At the r2SCAN+rVV10 level, the reaction O-H* + MoCl5 → O-MoCl4* + HCl at a full inhibitor layer of methanesulfonic acid (bound by MeSO3H + OH* → CH3SO3* + H2O; 3.4 per nm²), less one molecule per cell, on amorphous SiO2 with 4.1×10¹⁴ OH/cm² (1.45 nm² supercell) (remark: not checked against measurements; an unconfirmed saddle; one patch of a glass that a learned potential made; the slab has a lower form) shows a saddle-point energy relative to the isolated reactants of 0.87 eV, an activation barrier from the adsorbed state of 1.83 eV and a ΔETS = ETS(with inhibitor) − ETS(without inhibitor), best site on each surface of 1.28 eV.